Simulation summary

## YBiCo₂Se₅ (yttrium bismuth cobalt selenide) (P2₁/m)
r2SCAN+rVV10 results
volume per atom: 24.2 Å³ per atom

## In₂RuO₆ (indium ruthenium oxide) (P2/c)
r²SCAN results
volume per atom: 11.4 Å³ per atom

## Bi2AlO5 (P4/mmm)
r2SCAN+rVV10 results
volume per atom: 13.2 Å³ per atom

## URuIr2 (P4/mmm)
r²SCAN results
volume per atom: 16.0 Å³ per atom

## YBiCoS₅ (yttrium bismuth cobalt sulfide) (P1̄)
r2SCAN+rVV10 results
volume per atom: 20.8 Å³ per atom

## Be4AlO4N (P3m1)
r²SCAN results
volume per atom: 7.3 Å³ per atom

## Zr-Ni-Cu compound ZrNiCu₂ (P4/mmm)
r²SCAN results
volume per atom: 14.1 Å³ per atom

## WFeSi2 (P4/nmm)
r²SCAN results
volume per atom: 12.8 Å³ per atom

## Sc-Mn-In-Bi compound ScMnInBi₃ (P4/nmm)
r2SCAN+rVV10 results
volume per atom: 24.8 Å³ per atom

## NaLi12Ni4CuN6 (P-3m1)
r²SCAN results
volume per atom: 11.1 Å³ per atom

## Ga5RuO4 (C2/m)
r²SCAN results
volume per atom: 11.9 Å³ per atom

## ZrVO₃ (zirconium vanadium oxide) (Pna2₁)
r2SCAN+U results
volume per atom: 11.3 Å³ per atom

## HgNi₄O₅ (mercury nickel oxide) (P6₃/mmc)
r2SCAN+U results
volume per atom: 10.5 Å³ per atom

## CrMnAsF (P4/nmm)
r2SCAN+rVV10 results
volume per atom: 14.3 Å³ per atom

## YB₃O₆ (yttrium metaborate) (C2)
r2SCAN+rVV10 results
volume per atom: 11.1 Å³ per atom

## FeHf₂ZrN₅ (iron hafnium zirconium nitride) (Cm)
r²SCAN results
volume per atom: 11.9 Å³ per atom

## Sr₅O₄ (strontium oxide) (P4/nmm)
r²SCAN results
volume per atom: 20.5 Å³ per atom

## LaCu3O6 (P42/nmc)
r²SCAN results
volume per atom: 10.6 Å³ per atom

## Ta5C3 (Cm)
r²SCAN results
volume per atom: 13.2 Å³ per atom

## Bi₂Ge₂O₇ (Ima2), nonmagnetic calculation
r²SCAN results
volume per atom: 12.2 Å³ per atom

## SnS2 (P42/nmc)
r2SCAN+rVV10 results
volume per atom: 25.8 Å³ per atom

## RbK₃Si₄ (rubidium potassium silicide) (P4̄3n)
LAK results
volume per atom: 31.9 Å³ per atom

## MgFeGa (C2/m)
r²SCAN results
volume per atom: 15.4 Å³ per atom

## GaSn₂Sb (gallium tin antimonide) (P4̄2₁m)
r2SCAN+rVV10 results
volume per atom: 31.6 Å³ per atom